{"formula": "an intermediate of the gas-phase ligand exchange RhF6 + SiH2Cl2 → RhClF5 + SiH2ClF", "case": "quartet, whose only reacting bonds are the old Rh-F and the new Si-F, off the path", "xc": "PBE0-D3(BJ)//ωB97X-D3(BJ)", "remark": "not checked against measurements", "enthalpy at 298 K relative to the separated reactants [kJ/mol]": -67.2}
{"formula": "OH-terminated α-quartz SiO₂(0001) with 9.7 OH nm⁻² as geminal silanols", "case": "C atom (bonded to 2 H, C and Al; one of 3 alike) of intact adsorbed AlEt3, coverage 0.70 × 10¹⁴ cm⁻²", "xc": "r²SCAN ΔSCF on r²SCAN+rVV10 geometries", "remark": "not checked against measurements", "core-level C 1s binding-energy shift (relative to C bonded to 2 H, C and Al in gaseous AlEt3) [eV]": -0.99, "initial-state part of the C 1s shift (relative to C bonded to 2 H, C and Al in gaseous AlEt3) [eV]": -0.25, "final-state (screening) part of the C 1s shift (relative to C bonded to 2 H, C and Al in gaseous AlEt3) [eV]": -0.74}
{"formula": "isolated neutral Li–Co atom pair", "case": "lowest-energy electronic solution found, interaction potential in units of the bare nucleus–nucleus Coulomb energy", "xc": "scalar-relativistic r²SCAN", "remark": "not checked against measurements", "screening function (0.3 Å apart)": 0.182, "screening function (0.35 Å apart)": 0.143, "screening function (0.4 Å apart)": 0.114, "screening function (0.45 Å apart)": 0.0930}
{"formula": "MoI₄ adsorbate on a Mo/Si-terminated (110) slab of tetragonal MoSi₂", "xc": "RPBE//rev-vdW-DF2", "remark": "the same calculation in rev-vdW-DF2 missed its lab check", "adsorption energy (negative if bound) [eV]": -3.82, "formation energy (against Mo(s), HI(g) and H2(g)) [eV]": -4.95}
{"formula": "AlF₃ in amorphous form", "case": "reaction Al* + 3 F* + SiH4(g) → Al vacancy + AlHF2(g) + SiH3F(g) at a top Al atom (originally bonded to 5 F), surface unit cell of 1.39 nm²", "xc": "RPBE//r²SCAN+rVV10", "remark": "r2SCAN+rVV10 missed its lab check on which materials etch; one site of one small amorphous model", "overall reaction energy per atom removed [eV]": 2.88}
{"formula": "gaseous RuCpMe", "case": "name: (cyclopentadienyl)(methyl)ruthenium", "xc": "ωB97M-V//ωB97X-D3(BJ)", "Ru 4d share of the orbital emptied by vertical ionization [%]": 77, "C 2p share of the orbital emptied by vertical ionization [%]": 20, "root-mean-square radius of the orbital emptied by vertical ionization [Å]": 1.4}
{"formula": "isolated neutral H–Os atom pair", "case": "lowest state found, referenced to the free atoms", "xc": "scalar-relativistic ωB97M-V", "remark": "not checked against measurements; lacks spin-orbit coupling, which matters here", "interaction energy (0.45 Å apart) [eV]": 179.6, "interaction energy (0.5 Å apart) [eV]": 131.4, "interaction energy (0.6 Å apart) [eV]": 72.41, "interaction energy (0.7 Å apart) [eV]": 40.87, "interaction energy (0.8 Å apart) [eV]": 23.07, "interaction energy (0.9 Å apart) [eV]": 12.54}
{"formula": "Si", "case": "complex formed by substitutional Ge and substitutional Zn, charge +1, spin 3/2, about C3v symmetry, nucleus: Si with 4 Si at 2.36 Å, 6.01 Å from the atom with the most spin, mean of 3 alike", "xc": "hybrid DFT (HSE06)", "remark": "the ground state is unsure; probably depends on the cell's size; sensitive to the k-mesh", "net spin on the atom (in its Voronoi cell) [electrons]": 0.035, "net s spin on the atom (in its PAW sphere) [electrons]": 0.001, "net p spin on the atom (in its PAW sphere) [electrons]": 0.015, "net d spin on the atom (in its PAW sphere) [electrons]": 0.001}
{"formula": "amorphous Si₃N₄, surface groups: 4.3 NH₂/nm² + 4.3 NH/nm²", "case": "reaction [C4H7O]H* + RuO4 → [C4H7O]ORuO2(OH)* at a full inhibitor layer of butanal (bound by butanal → C4H8O*; 0.9 per nm²), supercell area 1.16 nm², p_gas = 10 Pa", "xc": "transition-state theory on optB88-vdW//r²SCAN+rVV10", "remark": "not checked against measurements; its edge-sharing tetrahedra may be unusually reactive; one patch of a glass that a learned potential made; the slab has a lower form; with estimated vibrations", "log10 of the net rate per site in s⁻¹, ignoring competing reactions (150 °C)": 4.2, "log10 of the net rate per site in s⁻¹, ignoring competing reactions (250 °C)": 3.8, "log10 of the net rate per site in s⁻¹, ignoring competing reactions (350 °C)": 3.1}
{"formula": "beta-Ga₂O₃", "case": "complex formed by Mg on the Ga site and the H interstitial, charge +1, spin 1/2, on the Ga site with 6 O at a mean 2.00 Å, about C1 symmetry, nucleus: O with 3 Ga at 1.85 to 1.93 Å, 2.77 Å from the atom with the most spin", "xc": "r²SCAN on HSE06 geometries", "quadrupole coupling eQVzz/h of ¹⁷O [MHz]": 6.20, "net spin on the atom (in its Voronoi cell) [electrons]": 0.044}
{"formula": "amorphous form of InGaZnO₄", "case": "O atom (bonded to 1 In, 1 Ga and 2 Zn; to 1 In, 1 Ga and 1 Zn without the defect; 3.75 Å from the defect) at interstitial H (charge +1; as a hydroxyl; nearest metals Zn at 2.2 Å, Zn at 2.4 Å, In at 2.5 Å, Ga at 2.7 Å and Ga at 2.8 Å)", "xc": "DFT (r2SCAN)", "remark": "such values missed their lab check; a learned potential made the glass", "quadrupole coupling C_Q of ¹⁷O [MHz]": -2.91, "field-gradient asymmetry η": 0.38}
{"formula": "TiO₂:Sc,Li (rutile, 2 Sc_Ti + 2 Li_i in 8 f.u.)", "case": "minimum-energy configuration among those tried, relaxed to σ = 0, SG C2, ideal rutile axes a ≤ b, one domain, 0 K, constant strain", "xc": "DFT (PBEsol)", "remark": "the same calculation in r2SCAN+rVV10 missed its lab check; the cell is polar, so this may be a frozen ferroelectric's response; undoped rutile TiO2 comes out much too soft", "lowest principal static permittivity": 27.2, "middle principal static permittivity": 67.7, "highest principal static permittivity": 81.2}
{"formula": "the gas-phase reaction Ga(NEt2)3 → GaH(NEt2)2 + EtN=CHMe", "xc": "transition-state theory on ωB97M-V//PBE0-D3(BJ)", "remark": "not checked against measurements", "log10 of the high-pressure rate constant in s⁻¹ (200 °C)": -5.6, "log10 of the high-pressure rate constant in s⁻¹ (300 °C)": -2.3, "log10 of the high-pressure rate constant in s⁻¹ (400 °C)": 0.0}
{"formula": "the reaction SiHCH3* → CH3* + SiH* on Ni-terminated δ-Ni2Si(100) (axes b < a < c)", "xc": "harmonic transition-state theory on RPBE//rev-vdW-DF2", "log10 of the forward rate constant in s⁻¹ (200 °C)": 1.5, "log10 of the forward rate constant in s⁻¹ (300 °C)": 3.4, "log10 of the forward rate constant in s⁻¹ (400 °C)": 4.8, "log10 of the backward rate constant in s⁻¹ (300 °C, per site at unit coverages)": 8.5}
{"formula": "reactant-side complex (gas-phase insertion, SiBr₄ + SiH₂ → SiH₂BrSiBr₃)", "case": "S = 0", "xc": "ωB97X-D3(BJ)", "Si-Br distance (bond that the reaction breaks) [Å]": 2.22, "Si-Br Mayer bond order (bond that the reaction breaks)": 1.07, "Si-Si distance (bond that the reaction forms) [Å]": 3.54, "Si-Si Mayer bond order (bond that the reaction forms)": 0.05, "Si-Br distance (bond that the reaction forms) [Å]": 2.63, "Si-Br Mayer bond order (bond that the reaction forms)": 0.43}
{"formula": "the gas-phase dissociative electron attachment e⁻ + Hf(O)H → HfH⁻ + O", "xc": "B2GP-PLYP-D3(BJ)//ωB97X-D3(BJ)", "remark": "not checked against measurements", "thermochemical threshold energy at 0 K [eV]": 7.72}
{"formula": "Mg_Ga with added H near the a-Al₂O₃/a-InGa₃Zn₂O₈ interface", "case": "depth in a-InGa₃Zn₂O₈ = 2.3 Å, relative to interface 1", "xc": "HISS", "remark": "one site in one model; shallow levels aren't counted", "stable charge across the gap of amorphous InGa3Zn2O8 [e]": 0.00}
{"formula": "the gas-phase dissociative ionization e⁻ + SrMe → Sr⁺ + CH3 + 2 e⁻", "xc": "B2GP-PLYP-D3(BJ)//ωB97X-D3(BJ)", "remark": "not checked against measurements", "thermochemical threshold energy at 0 K [eV]": 7.01}
{"formula": "H interstitial in 10:1:1 (In:Ga:Zn) amorphous In-Ga-Zn oxide", "case": "sample-averaged", "xc": "DD-PBE0", "remark": "a learned potential made the glass; not checked against measurements", "transition level below conduction band (+1/-1, between each charge's most stable site, counting only the hydride at -1) [eV]": -0.97}
{"formula": "Cu", "case": "diffusion of Cu-site Ru via Cu vacancies, path: the lowest for long-range travel", "xc": "DFT (PBEsol)", "remark": "a rival form or path lies close; this method missed its lab check", "migration volume (positive if pressure raises the barrier) [Å³]": 0.1, "slope of the migration barrier with tensile biaxial strain in the (111) plane (minimum over orientations) [meV/%]": -32, "slope of the migration barrier with tensile biaxial strain in the (111) plane (maximum over orientations) [meV/%]": 30, "slope of the migration barrier with tensile strain under uniaxial stress along [100] (minimum over orientations) [meV/%]": -75, "slope of the migration barrier with tensile strain under uniaxial stress along [100] (maximum over orientations) [meV/%]": 37}
{"formula": "gas-phase dissociative electron attachment e⁻ + InMe2(nBu) → InMe(nBu) + CH3⁻", "xc": "r²SCAN-D4//ωB97X-D3(BJ)", "remark": "not checked against measurements", "thermochemical threshold energy at 0 K [eV]": 2.55}
{"formula": "Hf₀.₅Zr₀.₅O₂ in the monoclinic P21/c phase with cation-site fractions of 12.5% Al and 6.25% Ce and a compensating O-site vacancy fraction of 3.12%", "case": "0 GPa, Hf₁₃Zr₁₃Al₄Ce₂O₆₂ quasirandom supercell, single configuration", "xc": "DFT (r2SCAN)", "remark": "not checked against measurements", "mean optical permittivity": 4.65}
{"formula": "HF₂⁻-mediated Si–O bond scission in the SiO₂ model cluster Si(OSiH₃)F₂-OSiH₃ in water", "case": "3 added explicit waters, c(etchant) = 1 mol/L, along the associative path", "xc": "PBE0-D3(BJ)/SMD//B3LYP-D4", "remark": "this method missed its lab check", "Gibbs energy of the product complex relative to the separated reactants (25 °C) [kJ/mol]": 2.8}
{"formula": "Al-terminated θ-CuAl2(110) / about 10 Å of melt-quenched TaN / Al-terminated θ-CuAl2(110) junction", "case": "minimum-energy sample out of 3 small ones, bottom layer first, close-packed directions ∥", "xc": "RPBE", "remark": "the same calculation in r2SCAN missed its lab check; a learned potential made the glass", "rigid work of separation (at the weakest rigid cut) [J/m²]": 2.04, "relaxed work of separation (at the weakest rigid cut) [J/m²]": 1.83, "rigid work of separation (between the lower CuAl2 and the TaN) [J/m²]": 2.81, "rigid work of separation (between the TaN and the upper CuAl2) [J/m²]": 3.24}
{"formula": "β-SiC", "case": "As interstitial, defects of charge +5, ignoring scattering from mobile carriers", "xc": "HSE06 (partly with r²SCAN force constants) + T-matrix and Boltzmann transport", "remark": "the same calculation in r2SCAN missed its lab check on dopants that give free carriers; the defect's scattering is probably a little low; may not be converged in the phonon mesh", "threshold defect concentration (lowering the lattice thermal conductivity at 300 K by 10%) [cm⁻³]": 2.5e+18, "threshold defect concentration (lowering the lattice thermal conductivity at 300 K by 50%) [cm⁻³]": 4e+19}
{"formula": "aqueous equilibrium [B(OH)4]⁻ + C4H6O6 ⇌ [B(C4H4O6)(OH)2]⁻ + 2 H2O", "case": "ligand, in any protonation state: L-tartrate", "xc": "PBE0-D3(BJ)/SMD//B3LYP-D4 with no outer waters", "remark": "not checked against measurements, and ωB97M-V/SMD's mean absolute error on binding constants is 8.1 log units", "log10 of the equilibrium constant at 25 °C": 11.3}
{"formula": "amorphous Al₂O₃ with 7.2×10¹⁴ OH/cm²", "case": "reaction O-H* + MoOCl4 → O-MoOCl3* + HCl at a full inhibitor layer of ethanol (bound by EtOH + OH* → C2H5O* + H2O; 5.4 per nm²), 1.11 nm² surface unit cell", "xc": "rev-vdW-DF2//r²SCAN+rVV10", "remark": "not checked against measurements; one patch of a glass that a learned potential made; the slab has a lower form", "reaction energy (from the separated reactants to the adsorbed products) [eV]": -0.49}
{"formula": "gas-phase dissociative ionization e⁻ + ZrMe(OMe) → Zr(OMe)⁺ + CH3 + 2 e⁻", "xc": "CCSD(T)//ωB97X-D3(BJ)", "remark": "not checked against measurements; a ground state's spin is unsure", "thermochemical threshold energy at 0 K [eV]": 8.74}
{"formula": "amorphous In-Ga-Zn oxide (In:Ga:Zn = 3:1:1)", "case": "O atom (bonded to 3 In and 1 Zn; 3.90 Å from the defect) at interstitial H (charge +1; as a hydroxyl; nearest metals In at 2.6 Å, In at 2.6 Å, In at 3.0 Å, Ga at 3.2 Å and In at 3.8 Å)", "xc": "HSE06 on r²SCAN geometries", "remark": "such values missed their lab check; a learned potential made the glass", "quadrupole coupling C_Q of ¹⁷O [MHz]": -2.11}
{"formula": "non-crystalline Ga-Zn oxide of metal composition Ga:Zn = 5:1", "case": "O atom (bonded to 3 Ga at 1.84 to 1.90 Å), sample 2, generated by quenching, no defect introduced", "xc": "r²SCAN with semicore states", "remark": "such values missed their lab check; a learned potential made the glass", "quadrupole coupling C_Q of ¹⁷O [MHz]": 4.45}
{"formula": "atomic S adsorbed on bare C54-TiSi2(001)", "case": "coverage of 0.64 × 10¹⁴ cm⁻²", "xc": "rev-vdW-DF2", "remark": "the thin slab distorts; the surface is metastable, as it has a lower form", "shortest bond from adsorbate S to surface Si [Å]": 2.25}
{"formula": "a single Ta adatom at an A step (with a square microfacet) of Ru(0001)", "xc": "transition-state theory on RPBE with PBEsol's prefactor", "remark": "the same calculation in r2SCAN+rVV10 missed its lab check on barriers; the prefactor is assumed, and may be tenfold off", "rate per path of descending the step by exchange (25 °C) [s⁻¹]": 1.5e+07, "rate per path of descending the step by exchange (100 °C) [s⁻¹]": 1.6e+08, "rate per path of descending the step by exchange (250 °C) [s⁻¹]": 2.5e+09, "rate per path of descending the step by exchange (400 °C) [s⁻¹]": 1.1e+10}